Calculated properties

Crystal, Space group, System, Method, Atomic volume [Å3/atom]
PtCoO2, R-3m, at 15 GPa, PET-OMat-S (machine-learned potential), 9.8
AlVO4 (aluminum vanadium oxide), "F-43m, No. 216", -1% biaxial strain in the (001) plane, r2SCAN-L, 20.9